Q: What does r²SCAN give for RbIF (I4/mmm, #139) (same cell size and shape as CsIF)?
A: The stiffness matrix element C33 is 42.07 GPa, the stiffness matrix element C44 is 2.15 GPa, the Poisson's ratio (Hill) is 0.315, the speed of sound (longitudinal, polycrystalline) is 2.045 km s⁻¹, the isotropic aggregate VS is 1.063 km s⁻¹ and the Debye temperature (elastic) is 108.8 K.

Q: What does MACE-MPA-0 (machine-learned potential) give for Nb2BiS6 (C2/m) (remark: doubtful: it relaxed to a cell whose proportions differ from the given one's by over 8%)?
A: The lowest zone-center optical phonon frequency (negative if imaginary) is -36.98 cm^-1.

Task: estimate the GGA-PBEsol result for CaCrH6 (R-3).
Answer: lowest zone-center optical phonon frequency (negative if imaginary) -687.4 cm^-1

Task: estimate the r²SCAN+rVV10 result for CoPtRu2Si5 (P3m1, #156).
Answer: density of states within about 0.2 eV of the Fermi energy 0.412 states/eV per atom

Q: What does GGA-PBEsol give for Ti3Mo4 (I4/mmm, #139)?
A: The V/N is 16 Å^3/atom.

Q: What does r²SCAN give for Al3PtAu2 (P4/mmm, #123)?
A: The V/N is 15 Å^3/atom.

Q: What does HSE give for CaPb2Hf3O9 (Cmmm, #65)?
A: The formation energy from the elements is -2.9 eV/atom.

Task: estimate the r²SCAN result for ordered K0.75Na0.25NbO3 (Im-3m, #229) ((111) in-plane biaxial strain of -2.4%) (remark: doubtful: the result may have an error that comes from the set-up or the analysis).
Answer: electron effective mass 0.41 m0